DFT results

Q: What does DFT-PBEsol give for the (11-20) surface of FeCoPt in P3m1 (6.6 Å film)?
A: The surface energy is 2.3 J/m2.

Task: estimate the DFT-PBEsol result for the (100) facet of Co2FeNi in I-4m2 (3.5 Å film).
Answer: surface energy 2.8 J/m2

Task: estimate the DFT-PBE result for the (11-20) facet of AlCuNi in P3m1 (6.7 Å film).
Answer: surface energy 1.5 J/m2

Q: What does optB88-vdW give for the (10-10) facet of HfReSi in P-62m (6.0 Å film) (remark: doubtful: it includes the strain energy of another functional's geometry)?
A: The surface energy is 2.9 J/m2.

Task: estimate the DFT-r2SCAN result for the (100) facet of Pb3STe2 in I4/mmm (8.9 Å film) (remark: doubtful: it includes the strain energy of another functional's geometry).
Answer: surface energy 0.2 J/m2

Task: estimate the PET-OMAD-S (machine-learned potential) result for the (11-20) facet of hafnium monosilicide in P6_3/mmc (9.3 Å film).
Answer: surface energy 1.8 J/m2

Q: What does PET-OMat-S (machine-learned potential) give for the (100) facet of AlB2Fe2 MAB phase (4.3 Å film)?
A: The surface energy is 2.9 J/m2.

Q: What does DFT-PBE give for the (10-10) facet of iron palladium in R-3m (3.9 Å film)?
A: The surface energy is 1.6 J/m2.